| Crystal | System | Functional | Remark | Result |
|---|---|---|---|---|
| HfF4(100) | top Hf atom (originally bonded to 6 F) carrying 1 H (the surface has 1 F fewer), 1.52 nm² cell | r²SCAN+rVV10 | - | Bader charge q of the hafnium atom 2.85 e; outward displacement Δz of the hafnium atom -0.08 Å; shortest bond length between the Hf atom and the surface 2.00 Å; residual coordination number of the Hf atom to the surface 4 |
| a-HfO<sub>2</sub> with an areal fluorine density of 6.7×10¹⁴ cm⁻² | top Hf atom (originally bonded to 5 F and 1 O) carrying 1 Me2amd (the surface has 1 F fewer; Me2amd = N,N'-dimethylacetamidinate), lateral cell area of 1.19 nm² | r²SCAN+rVV10 | one patch of a glass that a learned potential made; the surface is metastable, as it has a lower form | Bader charge q of the hafnium atom 2.77 e; Q<sub>Bader</sub>(ligands, total) -0.54 e; outward displacement Δz of the hafnium atom 0.20 Å; shortest bond length between the Hf atom and the surface 2.01 Å; residual coordination number of the Hf atom to the surface 4 |
| HfF4(100) with one added HfF4 unit | added Hf atom (originally bonded to 6 F) carrying 2 Br (the surface has 2 F fewer), 1.52 nm² cell | r²SCAN+rVV10 | - | Bader charge q of the hafnium atom 2.69 e; Q<sub>Bader</sub>(ligands, total) -1.12 e; outward displacement Δz of the hafnium atom 0.21 Å; shortest bond length between the Hf atom and the surface 2.05 Å; residual coordination number of the Hf atom to the surface 3 |
| fluorine-terminated m-HfO<sub>2</sub>(-111) with a F surface density of 18.3 nm⁻² | top Hf atom (originally bonded to already come out onto the surface, 6.3 Å from its site, and has 6 F) carrying 2 CO, rebuilt surface, 1.31 nm² simulation cell | r²SCAN+rVV10 | the surface has many rebuilt forms, and lower ones may exist; the surface is metastable, as it has a lower form | Bader charge q of the hafnium atom 2.84 e; Q<sub>Bader</sub>(ligands, total) 0.13 e; outward displacement Δz of the hafnium atom -0.41 Å; shortest bond length between the Hf atom and the surface 2.09 Å; residual coordination number of the Hf atom to the surface 4 |